{"formula": "Cl substituting for Ni at the coincidence interface of NiAl(110) with Ru(0001)", "case": "substituting for Ni 1.3 Å from the interface plane, one solute atom per 0.93 nm², matched at 8:15 surface cells, rotated by 30°, Ru strained by -0.2% and -2.2%", "xc": "DFT-r2SCAN", "remark": "not checked against measurements; an idealized interface, with no sites tried inside the Ru", "ΔE_seg from a substitutional site in bulk NiAl (negative = attractive) [eV]": -1.84}
{"formula": "Zr substituting for Al at the Σ9 (221)[1-10] symmetric tilt grain boundary in CsCl-type NiAl", "case": "one solute atom per 0.74 nm²", "xc": "DFT-PBEsol", "remark": "not checked against measurements", "minimum segregation energy over all sites, relative to a substitutional site in bulk NiAl (negative if bound) [eV]": -1.03}
{"formula": "chlorine on Ni sites in the NiAl(110) / Si-terminated 3C-SiC(111) coincidence interface", "case": "one solute atom per 1.16 nm², matched at 10:14 surface cells, rotated by 10.9°, SiC strained by 1.4% and -0.6%", "xc": "DFT-PBEsol", "remark": "not checked against measurements; an idealized interface, with no sites tried inside the SiC", "minimum segregation energy over all sites, relative to a substitutional site in bulk NiAl (negative if bound) [eV]": -2.24}
{"formula": "P substituting for Ni at the coincidence interface of NiAl(110) with Ta-terminated WC-type TaN(0001)", "case": "substituting on the most compressed Ni site, one solute atom per 1.51 nm², matched at 13:20 surface cells, rotated by 16.1°, TaN strained by 1.5% and -0.6%", "xc": "DFT-r2SCAN", "remark": "not checked against measurements; an idealized interface, with no sites tried inside the TaN", "ΔE_seg from a substitutional site in bulk NiAl (negative = attractive) [eV]": 0.03}